Compound & System & Theory & Remark & Result \\
\hline
bare monoclinic HfO2(-111) & Cl atom (in Cl2P; bonded to P, and to Hf of the surface; one of 2 alike) of reacted PCl3 (split into Cl2P (on Hf and O) and Cl (on Hf)), coverage 0.76 per nm² & PBEsol ΔSCF on r2SCAN+rVV10 geometries & not checked against measurements; other products may be lower & ΔBE(Cl 2p3/2) vs. Cl bonded to P in PCl$_{3}$(g) -1.49 eV \\
amorphous indium-zinc oxide (1:2 In:Zn) & O atom (bonded to 4 In; 2.53 Å from the defect) at an O vacancy holding two H (charge 0; as two H on metals; the missing O was bonded to 1 In and 3 Zn; nearest metals Zn at 1.8 Å, In at 1.8 Å, Zn at 2.2 Å, Zn at 2.7 Å and In at 3.2 Å) & LAK on r2SCAN geometries & such values missed their lab check; a learned potential made the glass & NQCC C_Q for ¹⁷O -1.78 MHz \\
6-cation-layer (100) free-standing slab of AlN in the body-centred tetragonal (P42/mnm) phase & 2 HF adsorbed per side per 33 Å², (2×1) surface unit cell, indices of the 5.3 × 5.3 × 3.1 Å bulk cell & LDA on r2SCAN+rVV10 geometries & not checked against measurements & surface energy (mean of both faces, relative to the crystal and free HF at 0 K) -1.19 J m-2; energy above the bulk hexagonal wurtzite phase (P63mc) plus free HF at 0 K -121.5 meV per cation; parent bulk energy referenced to wurtzite (P63mc) 81.2 meV per cation; adsorption energy per HF relative to the bare film (negative if favorable) -3.031 eV \\
2H-tungsten diselenide & ($\mathrm{H_{i}}$–$\mathrm{O_{Se}}$) defect complex, 2H polytype, at the measured lattice, charge 0, C3v symmetry, atom: the defect's H, with 1 O as neighbours & r²SCAN & - & harmonic zero-point energy difference (H minus D) 82 meV \\
amorphous Ga-Zn oxide (Ga:Zn = 2:1) & O atom (bonded to 1 Ga and 3 Zn; to 1 Ga and 2 Zn without the defect; 2.77 Å from the defect) at an O vacancy with one H 4.1 Å away (charge -1; as H on metal; the missing O was bonded to 2 Ga and 1 Zn; the metals nearest to the vacant site are Zn at 1.3 Å, Ga at 1.4 Å, Ga at 2.5 Å, Ga at 3.3 Å and Ga at 3.7 Å) & HSE06 on r2SCAN geometries & such values missed their lab check; a learned potential made the glass; metals trap two of the electrons; includes a lasting rearrangement of the glass & NQCC C_Q for ¹⁷O 4.09 MHz \\
the reaction SiF2I* → SiFI* + F* on Si-terminated Mo5Si3(110) & - & harmonic transition-state theory on RPBE//rev-vdW-DF2 & - & log₁₀ of the forward rate constant k$_{f}$ (s⁻¹) at 200 °C 7.2; log₁₀ of the forward rate constant k$_{f}$ (s⁻¹) at 300 °C 8.1; log₁₀ of the forward rate constant k$_{f}$ (s⁻¹) at 400 °C 8.8; log10 of the reverse rate constant in s⁻¹ at 300 °C, per site at unit coverages 7.4 \\
the reaction SiH2I2* → SiHI2* + H* on Ni/Si-terminated NiSi(111) precovered with 0.6 iPr-dad per nm² & 1.54 nm² cell, iPr-dad: 1,4-diisopropyl-1,4-diazabutadiene & rev-vdW-DF2 & not checked against measurements; an adsorbed state may be short-lived & reaction energy with each species adsorbed separately -0.10 eV \\
reaction Ru(PhEt)(chd)* → Ru(chd)* + PhEt* on Ru(10-15) precovered with 11.8 H per nm² & 1.69 nm² cell, PhEt: ethylbenzene, chd: 1,3-cyclohexadiene & RPBE//rev-vdW-DF2 & the barrier may be too high, as the path starts above the reactants' lowest state; any barrier to entering the layer is left out & transition-state energy referenced to the vapor-phase reactant 0.02 eV \\
single Mn atom adsorbed on the Cu(110) surface at a biaxial tensile strain of 3% & - & GGA-PBEsol & the same calculation in r2SCAN+rVV10 missed its lab check on metal adatoms; the adatom is metastable, as it's lower once it enters or rearranges the surface & energy change on adsorbing an isolated atom on the surface (negative if bound) -3.471 eV \\
Be-doped 4H-SiC (P6₃mc, 1.56% of C sites substituted, 7.6×10²⁰ cm⁻³) & periodic supercell, dopant charge state q = 0, k site next to 4 Si, undoped r2SCAN cell parameters, site point group 3m, SOC not included & LAK on r2SCAN geometries & not checked against measurements; another form is close in energy, and other methods may prefer it; the valence band edge is ill-defined & computed first moment of the lowest minority-spin in-gap impurity band above the VBM 0.84 eV; computed lowest minority-spin in-gap impurity band, lower edge relative to the valence band maximum 0.73 eV; computed lowest spin-minority gap impurity band, upper edge above the VBM 0.97 eV; filling of the lowest minority-spin dopant-induced band in the energy gap 100 %; Be site-projected fraction of the lowest minority-channel impurity band in the gap 28 %; proportion of the lowest in-gap impurity band localised on the neighbours of Be (minority spin) 30 % \\
B3-type AlN with cation-site occupancies of 4.17% B and 4.17% Gd & fully relaxed, single Al$_{44}$B$_{2}$Gd$_{2}$N$_{48}$ SQS & r2SCAN+rVV10 & not checked against measurements & lattice constant a 4.376 angstrom \\
ZrO$_{2}$(001) (monoclinic, hydroxylated, 7.5 bridging OH/nm²) & gain peak (mostly the Mo-O stretch of O bonded to Mo) in the infrared difference spectrum (after less before, reacting groups only, field normal to the surface, 20 cm-1 line width) of the step O-H* + MoO2Cl2 → O-MoO2Cl* + HCl, cell area 1.1 nm² & r2SCAN+rVV10 & not checked against measurements; the product may have lower forms & increase in I$_{IR}$ per cell, reported as one line of the same peak amplitude 80 km/mol \\